We ran r²SCAN on orthorhombic Li₂Cu₇NbV₂Te₁₂ (Cmm2, #35) and found that its density is 5.58 g/cm3, its formation energy ΔEcp relative to the most competing phases is 63 meV per atom and its cohesive energy per atom is 3.44 eV atom⁻¹.
When monoclinic aluminum niobate is calculated with r²SCAN, the density is 4.33 g/cm3, the formation energy ΔEcp relative to the most competing phases is -27 meV per atom and the cohesive energy per atom is 6.66 eV atom⁻¹.
We ran r²SCAN on orthorhombic ZrGeO₄ (zirconium germanate) (Cmmm, #65) and found that its density is 5.67 g/cm3, its formation energy ΔEcp relative to the most competing phases is 146 meV per atom and its cohesive energy per atom is 6.14 eV atom⁻¹.
We ran r²SCAN on MgSc5Ti13N20 (P1) and found that its density is 4.85 g/cm3, its formation energy ΔEcp relative to the most competing phases is 11 meV per atom, its cohesive energy per atom is 6.51 eV atom⁻¹ and its D(EF) is 0.26 per eV per atom.
When tetragonal Na₇SrMgPd (P4mm, #99) is calculated with r²SCAN, the density is 1.90 g/cm3, the formation energy ΔEcp relative to the most competing phases is 71 meV per atom, the cohesive energy per atom is 1.60 eV atom⁻¹ and the D(EF) is 0.48 per eV per atom.
When cubic La₄InS₃ (Pm3̄m, #221) is calculated with r²SCAN, the density is 5.65 g/cm3, the formation energy ΔEcp relative to the most competing phases is 86 meV per atom, the cohesive energy per atom is 5.27 eV atom⁻¹ and the D(EF) is 0.29 per eV per atom.
When rhombohedral Ti₄Os₃ (R3̄, #148) is calculated with r²SCAN, the density is 12.16 g/cm3, the formation energy ΔEcp relative to the most competing phases is 10 meV per atom, the cohesive energy per atom is 6.85 eV atom⁻¹ and the D(EF) is 0.33 per eV per atom.
When NbVTe2Cl6O2F8 (Pm) is calculated with r²SCAN, the density is 3.47 g/cm3, the formation energy ΔEcp relative to the most competing phases is 32 meV per atom and the cohesive energy per atom is 3.86 eV atom⁻¹.
We ran r²SCAN on tetragonal CaCu₂O₄ (I4₁/a, #88) and found that its density is 5.02 g/cm3, its formation energy ΔEcp relative to the most competing phases is -76 meV per atom and its cohesive energy per atom is 4.54 eV atom⁻¹.
We ran r²SCAN on Cu2ZnSiSe4 (I-4) and found that its density is 5.27 g/cm3, its formation energy ΔEcp relative to the most competing phases is 0 meV per atom and its cohesive energy per atom is 3.50 eV atom⁻¹. In experiments on Cu2ZnSiSe4 (orthorhombic, Pmn21), the density is 5.22 g/cm³.
When cubic Ra₂Pb (Fm3̄m, #225) is calculated with HSE, the density is 6.55 g/cm3 and the formation energy ΔEcp relative to the most competing phases is 43 meV per atom.
When hexagonal Mg₂SiB₆ (P6/mmm, #191) is calculated with r²SCAN, the density is 2.87 g/cm3, the formation energy ΔEcp relative to the most competing phases is 220 meV per atom, the cohesive energy per atom is 4.97 eV atom⁻¹ and the D(EF) is 0.14 per eV per atom.
When zinc-blende ZnS (F4̄3m, #216) is calculated with r²SCAN, the density is 4.13 g/cm3, the formation energy ΔEcp relative to the most competing phases is -599 meV per atom and the cohesive energy per atom is 3.19 eV atom⁻¹. Experimentally, it has a density of 4.09 g/cm³ (β, 300 K) and a cohesive energy of 3.17 eV per atom (sphalerite).
We ran r²SCAN on ScZrVB6 (P-6m2) and found that its density is 4.97 g/cm3, its formation energy ΔEcp relative to the most competing phases is 48 meV per atom, its cohesive energy per atom is 6.62 eV atom⁻¹ and its D(EF) is 0.17 per eV per atom.
When HgBe2Te3 (Fdd2) is calculated with r²SCAN, the density is 6.34 g/cm3, the formation energy ΔEcp relative to the most competing phases is 34 meV per atom and the cohesive energy per atom is 2.82 eV atom⁻¹.
When rhombohedral CsPt₂S₃ (R3̄m, #166) is calculated with optB86b-vdW, the density is 6.74 g/cm3 and the formation energy ΔEcp relative to the most competing phases is -40 meV per atom.
We ran r²SCAN on hexagonal Cu₃Ag₃Sn₂ (P6̄m2, #187) and found that its density is 9.41 g/cm3, its formation energy ΔEcp relative to the most competing phases is 112 meV per atom, its cohesive energy per atom is 3.24 eV atom⁻¹ and its D(EF) is 0.25 per eV per atom.
When tetragonal LiZr₂RhIrCuSn₂ (P4̄m2, #115) is calculated with r2SCAN+rVV10, the density is 9.80 g/cm3 and the cohesive energy per atom is 5.46 eV atom⁻¹.
We ran r2SCAN+rVV10 on BeIn2GeN4 (I-4) and found that its density is 6.39 g/cm3, its formation energy ΔEcp relative to the most competing phases is 71 meV per atom and its cohesive energy per atom is 4.47 eV atom⁻¹.
When monoclinic Sn₂SiS₄ (P2₁/c, #14) is calculated with r2SCAN+rVV10, the density is 3.71 g/cm3, the formation energy ΔEcp relative to the most competing phases is 4 meV per atom and the cohesive energy per atom is 4.06 eV atom⁻¹. As measured, it has a density of 3.869 g/cm³ (monoclinic, X-ray density).
When orthorhombic B₃N₃H₂ (Pmmn, #59) is calculated with r2SCAN+rVV10, the density is 1.76 g/cm3, the formation energy ΔEcp relative to the most competing phases is 75 meV per atom and the cohesive energy per atom is 5.73 eV atom⁻¹.
We ran r²SCAN on orthorhombic Co₂Ni₃As₂ (Ibam, #72) and found that its density is 9.07 g/cm3, its formation energy ΔEcp relative to the most competing phases is 110 meV per atom, its cohesive energy per atom is 4.27 eV atom⁻¹ and its D(EF) is 0.54 per eV per atom.
When monoclinic Na₃Se₄ (C2, #5) is calculated with r2SCAN+rVV10, the density is 3.75 g/cm3, the formation energy ΔEcp relative to the most competing phases is 42 meV per atom and the cohesive energy per atom is 2.85 eV atom⁻¹.
When monoclinic Ga₁₅P₅Se₁₁ (Cm, #8) is calculated with r2SCAN+rVV10, the density is 4.82 g/cm3 and the cohesive energy per atom is 3.60 eV atom⁻¹.
When Nb2In11S4 (P-3m1) is calculated with r²SCAN, the density is 6.40 g/cm3, the formation energy ΔEcp relative to the most competing phases is 35 meV per atom, the cohesive energy per atom is 3.46 eV atom⁻¹ and the D(EF) is 0.43 per eV per atom.
We ran r²SCAN on tetragonal Li₂PtGe₂ (I4₁/amd, #141) and found that its density is 7.41 g/cm3, its formation energy ΔEcp relative to the most competing phases is 8 meV per atom, its cohesive energy per atom is 3.84 eV atom⁻¹ and its D(EF) is 0.30 per eV per atom.
We ran r²SCAN on tetragonal Zn₆Ge₅SiAs₁₂ (I4̄, #82) and found that its density is 5.21 g/cm3, its formation energy ΔEcp relative to the most competing phases is 0 meV per atom and its cohesive energy per atom is 3.04 eV atom⁻¹.
When Sr2LaCu3O7 (Pmmm) is calculated with r²SCAN, the density is 6.07 g/cm3, the formation energy ΔEcp relative to the most competing phases is 29 meV per atom, the cohesive energy per atom is 5.04 eV atom⁻¹ and the D(EF) is 0.19 per eV per atom.
When trigonal TbAl₂Ge₂ (P3̄m1, #164) is calculated with r²SCAN, the density is 5.74 g/cm3, the formation energy ΔEcp relative to the most competing phases is -49 meV per atom and the D(EF) is 0.28 per eV per atom.
When monoclinic YC₇ (C2/m, #12) is calculated with r²SCAN, the density is 3.49 g/cm3, the formation energy ΔEcp relative to the most competing phases is 57 meV per atom, the cohesive energy per atom is 7.28 eV atom⁻¹ and the D(EF) is 0.20 per eV per atom.
When rhombohedral LaBi₃Ge₃Se₉S₃ (R3c, #161) is calculated with r²SCAN, the density is 5.98 g/cm3, the formation energy ΔEcp relative to the most competing phases is 48 meV per atom and the cohesive energy per atom is 3.47 eV atom⁻¹.
We ran r2SCAN+rVV10 on rhombohedral NaGaGeSi₂As₂ (R3m, #160) and found that its density is 3.99 g/cm3, its formation energy ΔEcp relative to the most competing phases is 43 meV per atom and its cohesive energy per atom is 3.68 eV atom⁻¹.